amorphous In-Ga-Zn oxide (In:Ga:Zn = 3:1:1), O atom (of a hydroxyl; neighbours In at 2.14 Å (which has 6 O), In at 2.34 Å (6 O), In at 2.43 Å (5 O); H at 0.969 Å; 0.97 Å from the defect) at interstitial H (charge +1; as a hydroxyl; nearest metals In at 2.5 Å, In at 2.8 Å, In at 2.9 Å, In at 3.1 Å and In at 3.1 Å)
functional: LAK ΔSCF on r2SCAN geometries
remark: a learned potential made the glass; without the cell's charged background, about 0.2 eV higher per unit of positive charge
core-level O 1s binding-energy shift (relative to its element's mean in the defect-free film): 2.05 eV

a 5-atom Mo cluster on a free monolayer of MoS2, with one top S in 16 missing, unreacted with the surface
functional: rev-vdW-DF2
remark: the same calculation in r2SCAN+rVV10 missed its lab check; the flat form isn't level
energy of the heaped or upright form less the flat-lying form: -1.60 eV

first transition state in the aqueous cleavage of the Ga-O bond of Ga(OH)2(H2O)-OGa(OH)2(H2O) (a cluster model of Ga2O3) by two HF, 3 further explicit waters, etchant at 1 mol/L, its parts already together, a path on which the metal first binds the new group; at this point: Ga-F forms
functional: ωB97M-V/SMD//B3LYP-D4
Ga-O Wiberg bond order (bond to the leaving group): 0.55
intrinsic atomic orbital charge on the central Ga: 1.42 e
intrinsic atomic orbital charge on the leaving O: -0.83 e
Ga-F Wiberg bond order (forming bond): 0.12

amorphous SiO₂ with 4.1 OH groups per square nanometer, reaction O-H* + (O)2Zr(C5H5)(NMe2)* → (O)3Zr(C5H5)* + HNMe2 (later ligand exchange; following O-H* + ZrCp(NMe2)3 → O-Zr(C5H5)(NMe2)2* + HNMe2 and then O-H* + O-Zr(C5H5)(NMe2)2* → (O)2Zr(C5H5)(NMe2)* + HNMe2; the grafted Zr is bonded to two O of the surface), 1.45 nm² surface cell
functional: r2SCAN+rVV10
remark: not checked against measurements; may be largely strain; one patch of a glass that a learned potential made
reaction energy (to the separated products): 0.24 eV
reaction energy (to the adsorbed products, before desorption): -0.39 eV
desorption energy of the gaseous product: 0.63 eV